When a Ga atom (bonded to 4 O at 1.80 to 1.95 Å) in a-InGaZnO4 (low density, 5.24 g/cc) (non-defective cell, melt-quench realization 5) is calculated with HSE06 on r²SCAN geometries (remark: such values missed their lab check; a learned potential made the glass), the ⁷¹Ga C_Q is 25.5 MHz.